When KMnSiO4 (P1) is calculated with PBE+U, the maximum site-projected spin moment is 3.810 μB.

When wurtzite CdSe (P63mc) (-0.8% biaxial strain in the (11-20) plane) is calculated with PBE+D3(BJ), the strain energy is 0.715 meV/atom and the avg. in-plane stress (+ = tension) is -0.491 GPa.

We ran GGA-PBEsol on Hf2CN (R-3m) (+0.5% (0001) biaxial strain) and found that its near-Fermi-level density of states (DOS, window half-width ≈ 0.2 eV) is 0.220 states/eV per atom, its average electron speed at the Fermi level is 9.072 10⁵ m/s, its strain energy is 1.047 meV/atom and its avg. in-plane stress (+ = tension) is 2.857 GPa.

When WSSe (P2/m) (on the lattice of CrSSe) is calculated with rev-vdW-DF2, the near-Fermi-level density of states (DOS, window half-width ≈ 0.2 eV) is 0.322 states/eV per atom.

When Zr3AlN (Cmcm) is calculated with revTPSS, the volume is 17.3 Å^3/atom.

When InGaAl2N4 (Cm) is calculated with PET-MAD-S 1.6 (machine-learned potential), the volume is 11.8 Å^3/atom.

We ran PBEsol0 on CaZnPt2F12 (P-1) and found that its theoretical Eg (direct) is 5.161 eV.

When GaAlN2 (Pmn2_1) (+2.4% [100] uniaxial strain, lateral dimensions fixed) is calculated with GGA-PBE, the directional harmonic mean hole mass ⟨1/mh*⟩⁻¹ is 0.578 m0, the strain energy is 6.635 meV/atom and the σ (uniaxial, tension positive) is 7.932 GPa.